Calculated properties

Y5MgIn3 (P63/mcm); r²SCAN; PDOS(EF) of yttrium 4d orbitals per eV per atom of Y: 0.78; PDOS(EF) of indium 5s orbitals per eV per atom of In: 0.012; PDOS(EF) of indium 5p orbitals per eV per atom of In: 0.23